{"compound": "thermal ALD of MoSi2 on Si-terminated tetragonal MoSi2(112) using MoO2Br2, Si2Cl6 and H2 in sequence", "system": "doses: 10 Pa for 2 s then 100 Pa for 10 s then 100 Pa for 10 s, with 5 s purges", "method": "a mean-field microkinetic model on optB88-vdW//rev-vdW-DF2 (worse than guessing on published processes)", "remark": "this model missed its lab check; some by-products' volatility is assumed; saturation is unsure, as dense layers rebuild the surface; no growth of MoSi2, with solid SiO2 favoured; that may be false, as this functional puts deposition too far uphill", "net Mo growth per cycle at 300 °C [atoms/nm²]": 0.00, "net Si growth per cycle at 300 °C [atoms/nm²]": 0.0060}
{"compound": "thermal ALD of Mo5Si3 on Si-terminated Mo5Si3(110) from MoCl5, then SiH2I2", "system": "doses: 10 Pa for 2 s then 100 Pa for 10 s, with 5 s purges", "method": "a mean-field microkinetic model on r2SCAN+rVV10//rev-vdW-DF2 (worse than guessing on published processes)", "remark": "this model missed its lab check; some by-products' volatility is assumed; no growth of Mo5Si3; that may be false, as this functional puts deposition too far uphill", "net Mo growth per cycle at 100 °C [atoms/nm²]": 0.00, "net Si growth per cycle at 100 °C [atoms/nm²]": 0.00, "net Mo growth per cycle at 200 °C [atoms/nm²]": 0.00, "net Si growth per cycle at 200 °C [atoms/nm²]": 0.00}